Calculated properties

## CNTi₂ [No. 141], Cl bound to the C vacancy
RPBE on rescaled r2SCAN geometries results
remark: not checked against measurements; the lowest interstitial has a host atom off its site, which may take a high barrier to reach; in the undisturbed crystal it would dissolve less, bind to vacancies much more strongly and perhaps move faster; the small cell strains the interstitial, raising its energy; the lone vacancy reconstructs, with one N atom moved from its own site to a site of C
log₁₀ cv for 50% Cl trapping at 100 °C (cv in vacancies per host atom): -70.6
log₁₀ cv for 50% Cl trapping at 400 °C (cv in vacancies per host atom): -39.0
log₁₀ cv for 50% Cl trapping at 800 °C (cv in vacancies per host atom): -24.3

## CoSi [No. 198], Cl bound to the Si vacancy
r2SCAN+rVV10 on rescaled r2SCAN geometries results
remark: not checked against measurements; the small cell strains the interstitial, raising its energy
log₁₀ cv for 50% Cl trapping at 100 °C (cv in vacancies per host atom): -96.1
log₁₀ cv for 50% Cl trapping at 400 °C (cv in vacancies per host atom): -53.4
log₁₀ cv for 50% Cl trapping at 800 °C (cv in vacancies per host atom): -33.7

## CW [No. 187], Cl bound to the W vacancy
PBEsol on rescaled r2SCAN geometries results
remark: not checked against measurements; the small cell strains the interstitial, raising its energy
log₁₀ cv for 50% Cl trapping at 100 °C (cv in vacancies per host atom): -90.4
log₁₀ cv for 50% Cl trapping at 400 °C (cv in vacancies per host atom): -50.3
log₁₀ cv for 50% Cl trapping at 800 °C (cv in vacancies per host atom): -31.7